Calculated properties

We ran DFT-r2SCAN on a near-interface Si vacancy at nitrided SiO<sub>2</sub> on the polar faces of 4H-SiC (0.6 Å into the 4H-SiC from interface 1, the Si face, (0001), of 4H-SiC against nitrided SiO2, at a site bonded to 3 C + 1 N) (remark: one site in one model; the defect moves or rebonds away from this site; the same calculation in HSE06 missed its lab check) and found that its effective correlation energy U (charge +1) is 0.56 eV.
When gaseous IO2 (name: iodine dioxide) is calculated with binary-encounter-Bethe (BEB) theory on G0W0 levels//ωB97X-D3(BJ) (remark: not checked against measurements), the electron energy at the peak of the ionization cross section is 82 eV.
We ran transition-state theory on r²SCAN+rVV10 with rev-vdW-DF2's prefactor on Y/RuAl(110) (single adatom, bare surface) (remark: this method missed its lab check on barriers; the program warned about an electronic state; the slab's magnetism may be an artefact) and found that its rate per path of hopping in the easiest direction (25 °C) is 24000 s⁻¹, its rate per path of hopping in the easiest direction (100 °C) is 1.1e+06 s⁻¹, its rate per path of hopping in the easiest direction (250 °C) is 8.2e+07 s⁻¹ and its rate per path of hopping in the easiest direction (400 °C) is 9.1e+08 s⁻¹.
When a vacancy of Be next to a vacancy of Be in wurtzite BeO in P63mc (in its lowest form at each charge) is calculated with DFT-HSE06 (remark: the spin is unsure; not checked against measurements), the lowest principal value of the elastic dipole (positive if it expands the crystal) (charge -1, Fermi level at the valence band top) is 2.9 eV, the middle principal value of the elastic dipole (positive if it expands the crystal) (charge -1, Fermi level at the valence band top) is 9.6 eV and the highest principal value of the elastic dipole (positive if it expands the crystal) (charge -1, Fermi level at the valence band top) is 10.5 eV.
When the reaction N2H4* → 2 NH2* on Ru(0001) precovered with 1.3 chd per nm² (1.59 nm² cell, chd: 1,3-cyclohexadiene) is calculated with harmonic transition-state theory on r²SCAN+rVV10//rev-vdW-DF2 (remark: the same calculation in rev-vdW-DF2 missed its lab check on clean surfaces' barriers; the search may have missed a lower arrangement of the layer; any barrier to entering the layer is left out), the log10 of the reaction probability per collision from the gas (300 °C, if the layer doesn't block it) is 0.0.
We ran r²SCAN+rVV10//rev-vdW-DF2 on the reaction Ti(N(CH3)2)2Cl2* + H* → Ti(N(CH3)2)Cl2* + HN(CH3)2* on Si-terminated C49-TiSi2(021) (axes a < c < b) (remark: this method puts whole depositions too far uphill) and found that its reaction energy (each species adsorbed separately) is 0.21 eV.
We ran r²SCAN+rVV10 on a surface Ta atom (bonded to 5 N, and to O of the adsorbate; 0.6 Å below the adsorbate-free surface's top heavy atom) beside intact adsorbed SiMe3(OMe) on distorted form of the adsorbate-free c-TaN(100) surface (coverage 0.65 per nm²) (remark: the thin slab distorts; the surface is metastable, as it has a lower form; at best metastable, as a reacted form is lower) and found that its shortest bond length Ta-N is 2.17 Å, its longest bond length Ta-N is 2.28 Å and its bond length Ta-O (to the adsorbate) is 2.32 Å.
We ran HSE06-D3(BJ)//r²SCAN+rVV10 on the reaction BH2* → BH* + H* (decomposition of an adsorbed fragment; the group's H moves to a surface Si atom that is two bonds from its site) at two neighbouring atoms of a step's edge (Si-BH2 and bare Si) on 4H-SiC(000-1) with single-bilayer steps and hydrogen passivation everywhere but the reaction site (2.62 nm² cell) (remark: r2SCAN+rVV10 missed its lab check on barriers; a higher saddle may lie on the way) and found that its activation barrier is 0.61 eV and its reverse barrier is 0.18 eV.
We ran harmonic transition-state theory on r²SCAN+rVV10//rev-vdW-DF2 on the bond scission of adsorbed CH<sub>3</sub>C(CH<sub>3</sub>)NCHCH that gives CH<sub>3</sub>C(CH<sub>3</sub>)N* and C<sub>2</sub>H<sub>2</sub>* on the Al-terminated (10-11) surface of Ni<sub>2</sub>Al<sub>3</sub> (remark: the same calculation in rev-vdW-DF2 missed its lab check on barriers) and found that its log10 of the forward rate constant in s⁻¹ (200 °C) is 6.4, its log10 of the forward rate constant in s⁻¹ (300 °C) is 7.9, its log10 of the forward rate constant in s⁻¹ (400 °C) is 9.0 and its log10 of the backward rate constant in s⁻¹ (300 °C, per site at unit coverages) is -2.7.
When the reaction Mg(C5H5)2(g) + H* → MgC5H5* + C5H6(g) (exchange with a surface group; the molecule's C atom bonds to the surface group's H atom, and the rest of the molecule stays on the surface) at a surface N adatom on H-covered InN(0001)-2×2 with N adatoms (1.30 nm² cell) is calculated with HSE06-D3(BJ)//r²SCAN+rVV10 (remark: not checked against measurements; a barrierless path may exist; a higher saddle may lie on the way; the saddle covers only a later part of the step; the saddle covers only part of the step), the reverse barrier (from the adsorbed products) is 0.36 eV.
We ran DFT-HSE06 on the chlorine-magnesium pair (ClO–MgZr) in baddeleyite (zirconia) (charge -2, spin 1/2, on the O site with 3 Zr at a mean 2.09 Å, about C1 symmetry, nucleus: Zr with 6 O at 2.12 to 2.29 Å and 1 Cl at 2.48 Å, with the most spin) (remark: hardly checked against measurements for such a metal; much of the isotropic part may be the PAW potential's error; the isotropic part is numerically unsure by about 3 MHz; the orbital term is left out, and may be large; the isotropic part lacks core polarization) and found that its isotropic ⁹¹Zr hyperfine coupling a is 54.2 MHz.
We ran rev-vdW-DF2 on the reaction MoCp2Cl2* → Mo(cyclo[CCHCHCHCH])CpCl2* + H* on Mo(110) precovered with 14.3 Al per nm² (1.75 nm² cell) (remark: this method missed its lab check on clean surfaces' barriers) and found that its activation barrier from the adsorbed reactant is 0.53 eV and its energy of the transition state relative to the gas-phase reactant is -1.02 eV.
When an unsupported 6-cation-layer (001) slab cleaved from ferroelectric o-Hf<sub>0.5</sub>Zr<sub>0.5</sub>O<sub>2</sub> (Pca21) (polar axis c, Hf and Zr in alternate planes, 1×2 cell, with 2 × (OH⁻ added on the positive face and H⁺ added on the negative face), doped with 2 Sc for Hf and 1 O vacancy per 53 Å² cell, dopants in the middle layers) is calculated with r²SCAN+rVV10 (remark: not checked against measurements; sensitive to the arrangement of H; the k-mesh can miss a band edge), the ionisation energy (polarization's positive face) is 6.80 eV, the ionisation energy (polarization's negative face) is 7.10 eV, the electron affinity (polarization's positive face) is 2.65 eV, the electron affinity (polarization's negative face) is 2.95 eV and the calculated band gap (counting any surface states) is 4.2 eV.
When an ordered monolayer of the phosphonic acid C10H6F17O3P (R-PO(OH)2 → RPO3* + H2, R = 1H,1H,2H,2H-perfluorodecyl) on pristine Au(111) (2.75 molecules per nm², 1 per cell) is calculated with optB88-vdW on rev-vdW-DF2 geometries (remark: not checked against measurements; without the herringbone reconstruction), the reaction energy per molecule (from the uncoated surface and the gas, negative if favourable) is -0.01 eV.
When a 4-atom Pt cluster on hydroxylated monoclinic HfO2(-111), with 2.3 terminal OH and 2.3 bridging OH per nm² (lowest form found, unreacted with the surface) is calculated with DFT-PBEsol (remark: the same calculation in r2SCAN+rVV10 missed its lab check; the program warned about an electronic state), the binding energy per atom against free atoms (positive if bound) is 4.51 eV.
When the reaction SiICH3* → SiCH3* + I* on Mo/Si-terminated tetragonal MoSi2(110) is calculated with rev-vdW-DF2 (remark: not checked against measurements), the reaction energy (each species adsorbed separately) is -0.46 eV.
When the aluminum-fluorine pair (AlSn–FO) in rutile tin dioxide in P4<sub>2</sub>/mnm (charge +1, spin 1/2, about Cs symmetry, nucleus: Sn with 6 O at 2.03 to 2.24 Å, 2.24 Å from the atom with the most spin) is calculated with r²SCAN on HSE06 geometries (remark: the isotropic part lacks core polarization), the isotropic ¹¹⁹Sn hyperfine coupling a is 104 MHz and the axial ¹¹⁹Sn hyperfine coupling b (A∥ = a + 2b) is 5.51 MHz.
When O trapped at a vacancy of N in Ti2AlN in P63/mmc is calculated with r²SCAN+rVV10 on rescaled r²SCAN geometries (remark: not checked against measurements), the log10 of the vacancies per host atom needed to trap half of the O (100 °C) is -34.5, the log10 of the vacancies per host atom needed to trap half of the O (400 °C) is -19.4 and the log10 of the vacancies per host atom needed to trap half of the O (800 °C) is -12.3.
We ran DFT-PBEsol on the band of the antisymmetric Si-N stretch of N bonded to two C and Si (mixed with the symmetric N-C stretch of CH3 bonded to N; one mode per cell) at the reacting site after the step N-H* + SiMe2(NMe2)2 → N-SiMe(NMe2)2* + CH4 on β-Si3N4(0001) with 6.0 NH2 and 6.0 NH per nm² (1.5 nm² cell) (remark: not checked against measurements; the product may have lower forms) and found that its infrared intensity (per cell, field normal to the surface) is 0.1 km/mol.
We ran HISS on a-Ga-Zn-O (Ga:Zn = 1:2) containing an O_i defect (at a site where it rests at charge 0 as a peroxide ion, with O bonded to Ga at 1.86 Å, Zn at 2.09 Å, and O bonded to Zn at 1.91 Å, Zn at 2.12 Å, Fermi level at the conduction band minimum, against ½O2) (remark: a learned potential made the glass; not checked against measurements, and a related check on crystals missed; one site in one model) and found that its formation energy (charge 0) is 1.19 eV and its formation energy (charge -2) is -2.21 eV.
We ran RPBE on rescaled rev-vdW-DF2 geometries on the Al-terminated γ-TiAl(110) surface with one topmost-layer Al atom replaced by Pd (indices of the four-atom cell) (remark: the same calculation in rev-vdW-DF2 missed its lab check on pure metals) and found that its substitution energy (Pd taken from solid Pd, Al returned to solid Al) is -0.63 eV and its segregation energy (from the like site 5.5 Å deep, negative if this site is favored) is -0.31 eV.
When O at a vacancy trap on the Si sublattice of cobalt disilicide in Fm-3m (O next to 1 Si and 2 Co, including the vacancy's formation, O taken from O2 gas, removed Si referred to the pure element) is calculated with RPBE on rescaled r²SCAN geometries (remark: not checked against measurements), the solution energy (without zero-point energy) is 0.94 eV and the solution energy (with zero-point energy from r2SCAN) is 0.98 eV.
We ran PW6B95-D3(BJ)//ωB97X-D3(BJ) on the product complex of the gas-phase silylation ZrF4 + Si2Cl6 → Zr(SiCl3)F3 + SiCl3F (singlet) (remark: not checked against measurements) and found that its enthalpy at 298 K relative to the separated reactants is 29.4 kJ/mol.
When cleavage on the (111) plane of CuBe in Pm-3m (cut between atomic planes 0.77 Å apart, with Cu outermost on one side and Be on the other) is calculated with r²SCAN+rVV10 on r²SCAN geometries (remark: not checked against measurements), the relaxed work of separation (both faces together, in the 1×1 cell) is 5.03 J/m², the rigid work of separation (both faces together, unrelaxed) is 5.50 J/m² and the peak traction (in rigid separation, estimated at r2SCAN's peak opening) is 29.8 GPa.
We ran r²SCAN+rVV10 on the band of the O-H stretch of hydrogen-bonded OH bonded to Si (the highest in wavenumber of 3 such; one mode per cell) at the reacting site after the step O-H* + SiMe3(NEt2) → O-SiMe2(NEt2)* + CH4 on a-SiO<sub>2</sub> with 4.1 surface OH sites per nm² (1.5 nm² cell) (remark: such values missed their lab check in r2SCAN+rVV10; one small patch, and a learned potential made the glass; the product may have lower forms) and found that its harmonic wavenumber is 3471 cm-1 and its harmonic wavenumber with D in place of H is 2528 cm-1.
We ran HISS on a Si dangling bond (backed by one Ge, one O and one Si) with added Cl near the interface of HfO2/SiO2 on Si0.5Ge0.5(001) strained to Si (0.4 Å into the Si0.5Ge0.5 from interface 4, the lower (001) face of Si0.5Ge0.5 against SiO2) (remark: one site in one model; shallow levels aren't counted; a lower structure may be missing) and found that its stable charge across the gap of Si0.5Ge0.5 is 0.00 e.
We ran PBEsol + Kubo-Greenwood on randomly placed Ti atoms on Al sites in NiAl in Pm-3m (6.1 per 100 lattice sites, or 12% of the Al sites, atoms at rest, averaged over directions) and found that its residual resistivity is 42.0 μΩ cm and its residual resistivity per defect concentration is 6.8 μΩ cm per % of sites.
When a CaTiO<sub>3</sub>–CaHfO<sub>3</sub> perovskite superlattice with (111) orientation (3 and 1 cation planes in turn, stress-free) is calculated with HSE06 on r²SCAN+rVV10 geometries (remark: not checked against measurements), the energy relative to 0.75 perovskite CaTiO3 + 0.25 perovskite CaHfO3 is 50.2 meV per formula unit.
We ran ωB97M-V/C-PCM//B3LYP-D4 on the reaction in water of the H<sub>2</sub>F<sub>3</sub>⁻ anion with the silicon nitride model compound Si(NHSiH<sub>3</sub>)<sub>2</sub>(NH<sub>2</sub>)-NH<sub>2</sub> to break the Si–N bond (3 further explicit waters, etchant at 1 mol/L, associative path) (remark: this method missed its lab check; another path, with a much lower barrier, may be taken instead; a deeper minimum may come first, from which it would be higher; ωB97M-V's Si-N barriers are far below those from measured etch rates) and found that its Gibbs energy barrier at 25 °C (largest rise from the reactants or any minimum reached first) is 32.6 kJ/mol and its log10 of the Eyring rate per bond in s⁻¹ (25 °C, 1 mol/L of etchant) is 7.1.
We ran DFT-r2SCAN on an In atom (bonded to 7 O; to 6 O without the defect; 3.82 Å from the defect) at an O vacancy holding two H (charge 0; as two H on metals; the missing O was bonded to 2 In and 2 Ga; nearest metals Ga at 1.8 Å, In at 2.3 Å, Ga at 2.5 Å, In at 2.6 Å and Ga at 3.5 Å) in amorphous oxide of In and Ga in the atomic ratio 3:1 (remark: such values missed their lab check, which had only other elements; a learned potential made the glass) and found that its quadrupole coupling C_Q of ¹¹⁵In is -221 MHz and its field-gradient asymmetry η is 0.33.
We ran RPBE at r²SCAN's lattice on the fluorine-nitrogen pair (FO–NO) in romarchite (tin monoxide) (charge 0, C2 symmetry, local vibrational mode: the only one) (remark: its lab check passed, but had no case like this) and found that its harmonic wavenumber (72-site cell, one k-point) is 551 cm-1.
We ran DFT-HSE06 on the nitrogen-nitrogen pair (NO–NO) in anatase titanium dioxide (charge -1, spin 1/2, about C1 symmetry, nucleus: O with 3 Ti at 1.93 to 1.99 Å, 2.76 Å from the atom with the most spin) (remark: this charge is never the stable one) and found that its principal ¹⁷O hyperfine value (smallest in size) is -3.84 MHz, its principal ¹⁷O hyperfine value (middle in size) is -4.02 MHz, its principal ¹⁷O hyperfine value (largest in size) is -19.3 MHz and its core-polarization part of the isotropic ¹⁷O hyperfine coupling is 4.21 MHz.